* Cl on S's site with added H near the interface of amorphous HfO2 on monolayer MoS2, 1.3 Å into the monolayer MoS2 from interface 1: HSE06+D3(BJ) (remark: one site in one model) spin-only total magnetic moment of the supercell, charge state -2 0.00 Bohr magnetons
* interstitial H near the interface of amorphous Al2O3 on bixbyite In2O3(001), 7.3 Å into the bixbyite In2O3 from interface 1, bonded to 1 O at charge +1, bonded to 2 In at charge -1: DFT-HSE06 (remark: one site in one model) spin-only total magnetic moment of the supercell, charge state 0 1 Bohr magnetons, IAO charge of the H atom, charge state 0 0.06 e, Hirshfeld spin moment of the H atom carrying the most spin, charge state 0 0.45 Bohr magnetons
* V_W–H_ad complex (V = vanadium) in free-standing ML 2H-WS2: DFT-HSE06 (remark: the same atoms are lower as another defect; such sites, shapes and spins missed their lab check) M_tot (spin only, q = -1) 1 Bohr magnetons, d_min(V–S) in charge state -1 2.32 Å, Bader charge of the V atom in charge state -1 1.42 e, d_min(H–S) in charge state -1 1.37 Å, vertical distance of H above the outermost atomic plane, charge -1 1.05 Å, Bader charge of the H atom in charge state -1 0.01 e
* 1T-SnS2 monolayer, free-standing, with one top-side S point vacancy and one Mo atom, where it lands from above: r2SCAN+rVV10 net magnetic moment (spin) 2 Bohr magnetons